AlN(10-10) with NH2 and H coadsorbed one per site on all first-layer Al and N atoms respectively, band of the bend of NH bonded to three Al (the lower in wavenumber of 2 such; one mode per cell) at the reacting site before the step N-H* + MoO2Cl2 → N-MoO2Cl* + HCl, 0.9 nm² supercell | rev-vdW-DF2 (remark: not checked against measurements) | integrated IR absorption intensity per cell, polarised along the surface normal 0.0 km/mol
(101)-oriented alpha-cristobalite SiO2 with 4.9 Q3 Si-OH surface sites per nm², band of the bend of OH bonded to Si (mixed with the motion of the slab's own bonds; the higher in wavenumber of 2 such; one mode per cell) at the reacting site before the step O-H* + Si(nPr)Cl3 → O-SiCl3* + C3H8, 1.6 nm² supercell | rev-vdW-DF2 (remark: not checked against measurements) | integrated IR absorption intensity per cell, polarised along the surface normal 13 km/mol
Si(100)-(2×1), with one NH2 and one H on each dimer, and every NH2 on the same side of the row, band of the symmetric N-H stretch of weakly hydrogen-bonded NH2 bonded to Si (one mode per cell) at the reacting site after the step N-H* + MoO2Cl2 → N-MoO2Cl* + HCl, 1.2 nm² cell | rev-vdW-DF2 (remark: not checked against measurements; the product may have lower forms) | integrated IR absorption intensity per cell, polarised along the surface normal 6.8 km/mol
β-Si3N4(0001) with 6.0 Si-H and 6.0 NH per nm², band of the bend of NH bonded to two Si (mixed with the antisymmetric Si-N stretch of NH bonded to two Si; 9 modes per cell), 1.5 nm² supercell | rev-vdW-DF2 (remark: not checked against measurements) | integrated IR absorption intensity per cell, polarised along the surface normal 150 km/mol
Ge(100)-(2×1), with one OH and one H on each dimer, and every OH on the same side of the row, band of the Ge-O stretch of O bonded to Ge and Si (mixed with the Si-O stretch of O bonded to Ge and Si; one mode per cell) at the reacting site after the step O-H* + SiMe3(NMe2) → O-SiMe3* + HNMe2, 1.3 nm² cell | DFT-PBEsol (remark: not checked against measurements; the product may have lower forms) | integrated IR absorption intensity per cell, polarised along the surface normal 1.9 km/mol
GaN(0001), with NH2 on three in four of the top Ga atoms and NH3 on the rest, band of the rock of NH3 bonded to Ga (mixed with the wag of NH2 bonded to Ga; the higher in wavenumber of 2 such; 3 modes per cell), 1.0 nm² cell | DFT-PBEsol (remark: not checked against measurements; the slab has an unscreened polarization field; rough, from few k-points) | IR intensity per cell summed over both in-plane directions 590 km/mol
Si0.5Ge0.5(100)-(2×1) at 1 ML H coverage (one H on each dimer atom), band of the Si-H stretch of SiH bonded to two Ge and Si (one mode per cell) at the reacting site after the step Si-H* + Hf(NMe2)4 → Si-Hf(NMe2)3* + HNMe2, 1.2 nm² supercell | DFT-PBEsol (remark: not checked against measurements; one random arrangement of the alloy; the product may have lower forms; rough, from few k-points) | IR intensity per cell summed over both in-plane directions 37 km/mol
hydroxylated m-HfO2(-111) (2.3 terminal OH and 2.3 μ-OH per nm²), band of the Hf-Cl stretch of Cl bonded to Hf (mixed with the skeletal bend at Hf bonded to three Cl and three O; skeletal bend at Hf bonded to Cl and six O; one mode per cell) at the reacting site before the step O-H* + O-HfCl3* → (O)2HfCl2* + HCl (earlier: HfCl4 binds at O-H and loses Cl as HCl), 1.3 nm² supercell | rev-vdW-DF2 (remark: not checked against measurements; less sure, as it couples to atoms that were held) | integrated IR absorption intensity per cell, polarised along the surface normal 15 km/mol
surface-hydroxylated α-Al2O3(0001) with bridge-bonded OH at an areal density of 15.3 nm⁻², band of the bend of OH bonded to two Al and Mo (the 3rd highest in wavenumber of 4 such; one mode per cell) at the reacting site after the step O-H* + MoOCl4 → O-MoOCl3* + HCl, 1.4 nm² supercell | r2SCAN+rVV10 (remark: not checked against measurements; the product may have lower forms) | integrated IR absorption intensity per cell, polarised along the surface normal 2.8 km/mol